{"formula": "slab model of the monoclinic HfO2 (110) surface (P21/c, free-standing, 8 cation layers)", "case": "HCl adsorbed on both faces, 3 per 38 Å² on each", "xc": "r²SCAN+rVV10", "remark": "not checked against measurements; some molecules are loosely bound and turn easily; sensitive to the arrangement of H", "out-of-plane distance between metal-ion layers 1 and 2, numbered from the termination with the higher vacuum level [Å]": 1.597, "out-of-plane distance between metal-ion layers 2 and 3, numbered from the termination with the higher vacuum level [Å]": 2.040, "out-of-plane distance between metal-ion layers 3 and 4, numbered from the termination with the higher vacuum level [Å]": 1.548, "out-of-plane distance between metal-ion layers 4 and 5, numbered from the termination with the higher vacuum level [Å]": 2.078, "out-of-plane distance between metal-ion layers 5 and 6, numbered from the termination with the higher vacuum level [Å]": 1.532, "out-of-plane distance between metal-ion layers 6 and 7, numbered from the termination with the higher vacuum level [Å]": 2.067}
{"formula": "Pca2_1 ZrO2 (001) slab in vacuum (6 cation layers)", "case": "2 NH3 added per 27 Å² cell on each of the two surfaces, polar c axis, (+) and (−) faces those of the as-cut slab", "xc": "r²SCAN+rVV10", "remark": "not checked against measurements; the film left that phase as it relaxed, and what it became depends on the search", "interlayer spacing between cation layers 1 and 2 (numbered from the positively polarized surface) [Å]": 2.285, "interlayer spacing between cation layers 2 and 3 (numbered from the positively polarized surface) [Å]": 2.846, "interlayer spacing between cation layers 3 and 4 (numbered from the positively polarized surface) [Å]": 2.317, "interlayer spacing between cation layers 4 and 5 (numbered from the positively polarized surface) [Å]": 2.844, "interlayer spacing between cation layers 5 and 6 (numbered from the positively polarized surface) [Å]": 2.321}